First-principles data

When interstitial H near the interface of SiO2 on relaxed Si0.5Ge0.5(001) (in a-SiO2, 1.0 Å from interface 2, nearest neighbours 1 Ge + 1 Si (q = +1) and 1 Si (q = -1)) is calculated with HISS (remark: one site in one model; the same calculation in HSE06 missed its lab check), the transition level above valence band of Si0.5Ge0.5 (+1/-1) is 0.82 eV. When a Si dangling bond (backed by one Ge, one O and one Si) with As in place of the Si near the interface of HfO2/SiO2 on Si0.5Ge0.5(001) strained to Si (0.6 Å beneath interface 1 in Si0.5Ge0.5, upper (001) Si0.5Ge0.5–SiO2 interface) is calculated with DFT-r2SCAN (remark: one site in one model; one charge is only metastable; the same calculation in HSE06 missed its lab check), the transition level above valence band of Si0.5Ge0.5 (0/-1) is 0.64 eV, the transition level above valence band of Si0.5Ge0.5 (0/-2) is 0.56 eV and the transition level above valence band of Si0.5Ge0.5 (-1/-2) is 0.49 eV.